DFT results

cassiterite (SnO₂), defect pair of a Sn vacancy and a Ta-for-Sn substitution (V_{Sn}–Ta_{Sn}), charge -2, spin 1/2, about C1 symmetry, nucleus: Sn with 6 O at 2.02 to 2.08 Å, 2.07 Å from the atom with the most spin by PBEsol on HSE06 geometries (remark: the isotropic part lacks core polarization) → isotropic ¹¹⁹Sn hyperfine coupling a 252 MHz, axial ¹¹⁹Sn hyperfine coupling b (A∥ = a + 2b) 3.84 MHz